Q: What does PBEsol give for a neutral missing Ru atom in Ta2RuCo3 (P63/mmc) (calculated in a cell of 36 atoms)?
A: The mean outward displacement of first-shell atoms from the defect site is -0.123 angstrom and the maximum change in position of a host atom is 0.127 angstrom.

Q: What does r²SCAN give for a neutral Ag vacancy in YPtAg2 (I4/mmm) (36-atom cell)?
A: The mean outward displacement of first-shell atoms from the defect site is -0.028 angstrom and the maximum change in position of a host atom is 0.111 angstrom.

Q: What does r²SCAN give for a neutral Ge vacancy (next to 1 Ge, 1 Si and 2 Sn) in Sn3Ge3Si4 (Cm) (30-atom cell)?
A: The mean outward displacement of first-shell atoms from the defect site is -0.368 angstrom and the maximum change in position of a host atom is 0.488 angstrom.

Q: What does r²SCAN give for a neutral Fe-on-Co antisite defect (site 2 of 2) in Fe4Co3Ni (R-3m) (calculated in a cell of 32 atoms)?
A: The mean outward displacement of first-shell atoms from the defect site is 0.002 angstrom and the maximum change in position of a host atom is 0.008 angstrom.

Q: What does r²SCAN give for a neutral Sb-on-P antisite defect in InGaPSb (I212121) (calculated in a cell of 32 atoms)?
A: The mean outward displacement of first-shell atoms from the defect site is 0.192 angstrom and the maximum change in position of a host atom is 0.196 angstrom.

Task: estimate the r²SCAN result for a neutral Ni vacancy in Ca2RhNiGe2 (P-4m2) (24-atom cell).
Answer: mean outward displacement of first-shell atoms from the defect site -0.031 angstrom and maximum change in position of a host atom 0.117 angstrom

Task: estimate the PBEsol result for a neutral missing Gd atom in MgGd3AlS7 (P63) (calculated in a cell of 24 atoms).
Answer: mean outward displacement of first-shell atoms from the defect site 0.113 angstrom and maximum change in position of a host atom 0.348 angstrom

Task: estimate the r²SCAN result for a neutral Pt vacancy in TiPtAu (I4mm) (27-atom cell).
Answer: mean outward displacement of first-shell atoms from the defect site -0.056 angstrom and maximum change in position of a host atom 0.214 angstrom

Q: What does r2SCAN+D3(BJ) give for a neutral Se-on-Te antisite defect (site 1 of 2) in Hf4SSe5Te2 (P3m1) (calculated in a cell of 36 atoms)?
A: The mean outward displacement of first-shell atoms from the defect site is -0.057 angstrom and the maximum change in position of a host atom is 0.059 angstrom.

Q: What does r²SCAN give for a neutral missing Al atom (site 2 of 5) in Ga2Al5As7 (Cm) (calculated in a cell of 42 atoms)?
A: The mean outward displacement of first-shell atoms from the defect site is -0.121 angstrom and the maximum change in position of a host atom is 0.172 angstrom.

Q: What does r²SCAN give for a neutral missing Cu atom in Mg2IrCu3 (R-3m) (calculated in a cell of 24 atoms)?
A: The mean outward displacement of first-shell atoms from the defect site is -0.044 angstrom and the maximum change in position of a host atom is 0.069 angstrom.

Q: What does r²SCAN give for a neutral Ti vacancy in MgHfTi2C (P4/mmm) (30-atom cell)?
A: The mean outward displacement of first-shell atoms from the defect site is 0.080 angstrom and the maximum change in position of a host atom is 0.081 angstrom.

Q: What does r²SCAN give for a neutral Nb-on-Fe antisite defect in NbFe2 (Fd-3m) (calculated in a cell of 24 atoms)?
A: The mean outward displacement of first-shell atoms from the defect site is 0.050 angstrom and the maximum change in position of a host atom is 0.058 angstrom.

Q: What does r²SCAN give for a neutral missing B atom in CaRu2BGe2 (P4/mmm) (calculated in a cell of 24 atoms)?
A: The mean outward displacement of first-shell atoms from the defect site is 0.096 angstrom and the maximum change in position of a host atom is 0.096 angstrom.

Q: What does r²SCAN give for a neutral missing Sb atom (next to 3 Al and 1 Ga) in Ga3AlAs3Sb (R3m) (calculated in a cell of 48 atoms)?
A: The mean outward displacement of first-shell atoms from the defect site is -0.493 angstrom and the maximum change in position of a host atom is 0.569 angstrom.

Q: What does HSE06 give for a neutral Ca-on-Mn antisite in Ca2MnWN4 (Pmn21) (32-atom cell)?
A: The mean outward displacement of first-shell atoms from the defect site is 0.180 angstrom and the maximum change in position of a host atom is 0.264 angstrom.

Task: estimate the r²SCAN result for a neutral missing In atom (site 3 of 3) in In3Ga4AsSb6 (P1) (calculated in a cell of 28 atoms).
Answer: mean outward displacement of first-shell atoms from the defect site -0.421 angstrom and maximum change in position of a host atom 0.474 angstrom

Task: estimate the r²SCAN result for a neutral missing K atom (10-fold site) in K3MnH5 (I4/mcm) (calculated in a cell of 36 atoms) (remark: not the ground state).
Answer: mean outward displacement of first-shell atoms from the defect site 0.359 angstrom and maximum change in position of a host atom 0.413 angstrom

Task: estimate the r²SCAN result for a neutral missing Cr atom in perovskite ScCrO3 (calculated in a cell of 40 atoms) (remark: not the ground state).
Answer: mean outward displacement of first-shell atoms from the defect site 0.136 angstrom and maximum change in position of a host atom 0.242 angstrom

Q: What does HSE06 give for a neutral missing Te atom (next to 1 Cd, 1 Hg and 2 Mg) in MgCd2HgTe4 (Pm) (calculated in a cell of 32 atoms)?
A: The mean outward displacement of first-shell atoms from the defect site is -0.171 angstrom and the maximum change in position of a host atom is 1.977 angstrom.

Q: What does r²SCAN give for a neutral missing In atom (next to 3 Ca and 6 Mg) in CaMgIn (P31m) (calculated in a cell of 27 atoms)?
A: The mean outward displacement of first-shell atoms from the defect site is -0.008 angstrom and the maximum change in position of a host atom is 0.068 angstrom.

Q: What does r²SCAN give for a neutral Ti vacancy (site 2 of 3) in ZrTi5C6 (C2/m) (36-atom cell)?
A: The mean outward displacement of first-shell atoms from the defect site is 0.095 angstrom and the maximum change in position of a host atom is 0.105 angstrom.

Q: What does r²SCAN give for a neutral missing Cs atom in CsCuS (Cmcm) (calculated in a cell of 36 atoms)?
A: The mean outward displacement of first-shell atoms from the defect site is 0.081 angstrom and the maximum change in position of a host atom is 0.155 angstrom.

Q: What does r²SCAN give for a neutral Mg-on-Ca antisite defect (4-fold site) in Ca4MgAg (P4/mmm) (calculated in a cell of 24 atoms)?
A: The mean outward displacement of first-shell atoms from the defect site is -0.300 angstrom and the maximum change in position of a host atom is 0.311 angstrom.